[DFT (LDA)] InSnCrCl6 in P3: computed energy band gap = 1.2 eV
[hybrid DFT (HSE06)] CsRbLi2SnO4 in #2: computed energy band gap = 4.5 eV
[DFT (PBEsol)] ZrCdAl2 in #123: min. optical phonon freq. at Γ (imag. as negative) = 122.9 cm⁻¹
[DFT (r2SCAN)] TiNi3Si2 in #12: volume = 12 Å3/atom
[HSE06@PBE] Sb4SSeTe4, 2D form, +2% uniaxial strain along a shortest lattice vector, other dimensions held: computed energy band gap = 1.1 eV
[MACE-MPA-0 (machine-learned potential)] Zr2V2B3 in C2/m, +2% biaxial strain in the (010) plane, other dimensions held: energy difference ΔE with respect to the unstrained lattice = 9.988 meV per atom, average of the two in-plane principal stresses (tension taken as positive) = 5.608 GPa
[DFT (PBEsol)] Lu3O4At in #123: volume = 17 Å3/atom
[DFT (PBEsol)] HgGeS in #31: volume = 23 Å3/atom
[PET-OMat-S (machine-learned potential)] Y4SeO2 in #166, +1% biaxial strain in the (11-20) plane, other dimensions held: energy difference ΔE with respect to the unstrained lattice = 2.379 meV per atom, average of the two in-plane principal stresses (tension taken as positive) = 1.837 GPa
[MGGAC] WMoIr2Co4 in Amm2: density of states N(E) averaged over approximately E_F ± 0.2 eV = 0.496 states/eV per atom, spin polarization near the Fermi level = 25.33 %, largest local spin magnetic moment μ_spin = 1.331 μ_B
[DD-RSH-CAM] Cu2ZnCdGa2S6 in #1, +2.4% biaxial strain in the (001) plane, other dimensions held: computed energy band gap = 2.1 eV
[DFT (r2SCAN)] SrCa4MgSe6 in #12: strong optical absorption onset E_onset at 10 μm⁻¹ = 3.621 eV, power reflection coefficient at 589 nm = 17.76 %, refractive index at 589 nm = 2.457, imaginary part of the refractive index at 589 nm = 0.000, refractive index at 193 nm = 2.247, imaginary part of the refractive index at 193 nm = 1.777